Calculated properties

Formula & Space group & Functional & Remark & Energy of mixing from Hf3TaS2Te5Se and Ti3TaS2Te5Se in the Pm structure [meV/atom] \\
\hline
HfTi$_2$TaS$_2$Te$_5$Se & Pm & LDA & doubtful: it includes the strain energy of another functional's geometry & -12.20 \\